Q: What does DFT (PBEsol) give for a thin (100)-oriented layer of CsCdAs (approximately 9 Å thick, indexed in the unit cell of the ordered structure)?
A: The conduction band minimum below the vacuum level is 2.52 eV.

Task: estimate the r2SCAN meta-GGA result for the (001) surface of BaSn2O3 (Imma) (10.3 Å film).
Answer: conduction band minimum below the vacuum level 3.14 eV

Q: What does DFT-LDA give for a nanosheet of Pb5SnSe6 (#38) (number of layers: 1) (remark: doubtful)?
A: The conduction band minimum below the vacuum level is 3.43 eV.

Task: estimate the TASK result for a nanosheet of VTe2H (#160) (number of layers: 1).
Answer: conduction band minimum below the vacuum level 3.70 eV

Task: estimate the PBEsol+D3 result for a (100)-oriented surface of Cs2MgI4 (#139) (5.8 Å thick).
Answer: conduction band minimum below the vacuum level 2.13 eV

Task: estimate the HISS+SOC result for the (11-20) surface of CaZnSbH (R-3m) (8.6 Å film).
Answer: conduction band minimum below the vacuum level 2.78 eV

Task: estimate the mTASK result for a (001)-oriented surface of MgCuP (#129) (18.3 Å thick).
Answer: conduction band minimum below the vacuum level 0.92 eV

Task: estimate the DFT (PBEsol) result for a (001)-oriented surface of Sr3In2P4 (#58) (4.3 Å thick).
Answer: conduction band minimum below the vacuum level 2.85 eV